Within r²SCAN, NaOH (Pnma) is found to have a density of 2.24 g/cm³, an energy above competing phases of -136 meV/atom and a cohesive energy of 3.52 eV/atom. When NaOH (Cmcm) is measured, the density is 2.03 g/cm³ and the cohesive energy is 999.75 kJ/mol (enthalpy of atomisation at 298 K). Within r²SCAN, Li2RaBaH6 (P4/mmm, #123) is found to have a density of 4.76 g/cm³, an energy above competing phases of 2 meV/atom and a cohesive energy of 2.66 eV/atom. orthorhombic MnAl6 (nonmagnetic calculation) was studied in r²SCAN, where its density equals 3.44 g/cm³, its cohesive energy equals 3.65 eV/atom and its states at Fermi level equals 0.264 per eV per atom. Measurements on MnAl6 (Cmcm) find a density of 3.307 g/cm³ (X-ray). LuRhBi (F-43m, #216) was studied in r2SCAN+rVV10, where its density equals 11.69 g/cm³, its cohesive energy equals 5.12 eV/atom and its states at Fermi level equals 0.817 per eV per atom. Within r2SCAN+rVV10, AuThTe (P4/nmm, #129) is found to have a density of 11.30 g/cm³, an energy above competing phases of 63 meV/atom, a cohesive energy of 5.30 eV/atom and a states at Fermi level of 0.86 per eV per atom. arsenic(III) oxide (As2O3) (R3m, #160) was studied in r²SCAN, where its density equals 3.53 g/cm³ and its cohesive energy equals 4.05 eV/atom. Experiment gives As2O3 (amorphous) a density of 3738 kg/m³ (298 K). Experiment gives As2O3 (phase not stated) a cohesive energy of 4.16 eV per atom (heats of formation). UOsB4 (Cmmm, #65) was studied in r²SCAN, where its density equals 12.70 g/cm³, its energy above competing phases equals -30 meV/atom, its cohesive energy equals 6.92 eV/atom and its states at Fermi level equals 0.45 per eV per atom. Within r²SCAN, La6Ni4RuAl3Sn (P-6m2, #187) is found to have a density of 6.67 g/cm³, an energy above competing phases of 36 meV/atom, a cohesive energy of 4.70 eV/atom and a states at Fermi level of 0.87 per eV per atom. Within r²SCAN, La2MgNi2 (P4/mbm, #127) is found to have a density of 6.15 g/cm³, a cohesive energy of 4.01 eV/atom and a states at Fermi level of 0.714 per eV per atom. U2Co6Al19 (C2/m, #12) was studied in r²SCAN, where its density equals 5.44 g/cm³, its energy above competing phases equals -8 meV/atom, its cohesive energy equals 4.38 eV/atom and its states at Fermi level equals 0.35 per eV per atom. L12-ordered CuAu3 was studied in GGA-PBE, where its density equals 16.40 g/cm³, its energy above competing phases equals 3 meV/atom, its cohesive energy equals 3.19 eV/atom and its states at Fermi level equals 0.29 per eV per atom. Within r2SCAN+rVV10, Cs2ZnO2 (I4/mmm, #139) is found to have a density of 4.64 g/cm³, an energy above competing phases of 49 meV/atom and a cohesive energy of 3.23 eV/atom. Within r²SCAN, MoIrPd (P2/m, #10) is found to have a density of 14.76 g/cm³, an energy above competing phases of 29 meV/atom, a cohesive energy of 5.84 eV/atom and a states at Fermi level of 0.75 per eV per atom. Within r²SCAN, Dy2MoSiO8 (I-4m2, #119) is found to have a density of 6.06 g/cm³ and an energy above competing phases of 36 meV/atom. Within r²SCAN, MgIrP (Pnma, #62) is found to have a density of 9.26 g/cm³, a cohesive energy of 4.77 eV/atom and a states at Fermi level of 0.254 per eV per atom. Within r2SCAN+rVV10, CsLi2Cl3 (I4/mmm, #139) is found to have a density of 2.98 g/cm³, an energy above competing phases of 4 meV/atom and a cohesive energy of 3.52 eV/atom. Ra2BaTiO5 (P4mm, #99) was studied in r²SCAN, where its density equals 7.56 g/cm³ and its cohesive energy equals 5.70 eV/atom. Within r2SCAN+rVV10, antifluorite K2PtCl6 (Fm-3m) is found to have a density of 3.58 g/cm³, an energy above competing phases of -145 meV/atom and a cohesive energy of 3.28 eV/atom. When it is measured, the density is 3.499 g/cm³. ordered Cs0.5Li1.5Pt3 (P-31m, #162) was studied in r²SCAN, where its density equals 11.20 g/cm³, its energy above competing phases equals 4 meV/atom, its cohesive energy equals 4.48 eV/atom and its states at Fermi level equals 0.29 per eV per atom. Within r²SCAN, Mg2AlO2(PO4) (C2/m, #12) is found to have a density of 3.43 g/cm³, an energy above competing phases of 93 meV/atom and a cohesive energy of 5.65 eV/atom. AcIr3B2 (P6/mmm, #191) was studied in r²SCAN, where its density equals 15.87 g/cm³, its energy above competing phases equals 79 meV/atom, its cohesive energy equals 6.79 eV/atom and its states at Fermi level equals 0.38 per eV per atom. wurtzite indium(III) phosphide (P6_3mc, #186) was studied in r²SCAN, where its density equals 4.70 g/cm³, its energy above competing phases equals -277 meV/atom and its cohesive energy equals 3.27 eV/atom. Experiment gives InP (F-43m) a density of 4.81 g/cm³. Experiment gives InP (zincblende, F-43m) a cohesive energy of 159 kcal/mol. Within r²SCAN, Ba2CuO2Br (R-3m, #166) is found to have a density of 4.77 g/cm³, an energy above competing phases of -33 meV/atom and a cohesive energy of 4.76 eV/atom. ScAlF6 (R-3, #148) was studied in r2SCAN+rVV10, where its density equals 3.16 g/cm³, its energy above competing phases equals -8 meV/atom and its cohesive energy equals 5.76 eV/atom.